According to SevenNet-0 (machine-learned potential), SrPdF5 (space group Immm, #71) (remark: doubtful: it relaxed to a cell whose proportions differ from the given one's by over 8%) has a frequency of the lowest Γ-point optical mode (negative values denote imaginary frequencies) of -32.19 cm-1.
According to HSE06 hybrid DFT, Cd3GeTe4 (space group Pm-3m, #221) has a frequency of the lowest Γ-point optical mode (negative values denote imaginary frequencies) of -103.4 cm-1.
At the rVV10 level, C8H5NiS5 (space group P21) (at 1.5 GPa) shows a frequency of the lowest Γ-point optical mode (negative values denote imaginary frequencies) of 26.73 cm-1.
At the DFT (PBEsol) level, B6P3AsSb2 (space group P3m1, #156) shows a frequency of the lowest Γ-point optical mode (negative values denote imaginary frequencies) of 69.97 cm-1.
At the SevenNet-l3i5 (machine-learned potential) level, La3SO3 (space group R-3, #148) shows a frequency of the lowest Γ-point optical mode (negative values denote imaginary frequencies) of 83.62 cm-1.
At the DFT (PBEsol) level, KSrGeO3F (space group P-6m2, #187) shows a frequency of the lowest Γ-point optical mode (negative values denote imaginary frequencies) of -151.2 cm-1, a mean high-frequency relative permittivity of 2.649 and a long-wavelength index of refraction (isotropic average) of 1.628.
According to DFT (PBEsol), Be2CuInTe4 (space group I-42m, #121) has a frequency of the lowest Γ-point optical mode (negative values denote imaginary frequencies) of 66.91 cm-1.
At the PET-OMat-S (machine-learned potential) level, MgIrNiIn (space group F-43m, #216) shows a frequency of the lowest Γ-point optical mode (negative values denote imaginary frequencies) of 122.7 cm-1.